* (010)-oriented orthorhombic TaNb2C3 surface (Immm), slab thickness = 8.9 Å: DFT-PBEsol density of states within about 0.2 eV of the Fermi level 0.383 states/eV per atom
* (11-20)-oriented hexagonal Co2PBr surface (P-6m2), slab thickness = 6.4 Å: DFT (LDA) density of states within about 0.2 eV of the Fermi level 0.937 states/eV per atom
* rhombohedral TiZrNTe2 (R3m), nanosheet, 2 layers thick: optB88-vdW density of states within about 0.2 eV of the Fermi level 0.411 states/eV per atom
* VOCl (Pmmn), sheet, 2 layers: DFT (LDA) density of states within about 0.2 eV of the Fermi level 0.896 states/eV per atom, spin polarisation near the Fermi level 100 %, largest spin moment on one atom 1.481 μB
* Cu2Sb-type MnAlGe (P4/nmm), (100) surface, 7.7 Å film: DFT-PBEsol density of states within about 0.2 eV of the Fermi level 0.661 states/eV per atom, spin polarisation near the Fermi level -13.40 %, largest spin moment on one atom 2.546 μB
* PdNiSi2 (Pmn21): DFT-PBEsol density of states within about 0.2 eV of the Fermi level 0.290 states/eV per atom, shear modulus (Hill average) 70.36 GPa, Young's modulus (Hill average) 186.3 GPa
* (010)-oriented B27 titanium monosilicide surface, slab thickness = 7.2 Å: DFT-PBEsol density of states within about 0.2 eV of the Fermi level 0.692 states/eV per atom
* PtAgCuZn (Pmm2), (110) surface, 6.7 Å film: r²SCAN+D3(BJ)-ATM+SOC density of states within about 0.2 eV of the Fermi level 0.393 states/eV per atom